Calculated properties

## LiSbO2 in Pc
DFT (PBE) results
net magnetization: 0.00 μB/atom

## HfCuSn in No. 186
DFT (r2SCAN) results
net magnetization: 0.00 μB/atom

## wurtz-stannite copper zinc silicon sulfide
r2SCANh results
net magnetization: 0.00 μB/atom

## KYSn in Pnma
DFT (PBE) results
net magnetization: 0.00 μB/atom

## Ba<sub>3</sub>Sc<sub>2</sub>O<sub>5</sub>Br<sub>2</sub> in No. 139
HSE06+D3 results
net magnetization: 0.00 μB/atom

## KOsWO<sub>6</sub> in No. 74
r2SCAN+rVV10 results
net magnetization: 0.00 μB/atom

## Al<sub>3</sub>CrO<sub>6</sub> in No. 148
DFT (PBE) results
net magnetization: 0.00 μB/atom

## gamma-manganese sulfide
DFT (r2SCAN) results
net magnetization: 0.00 μB/atom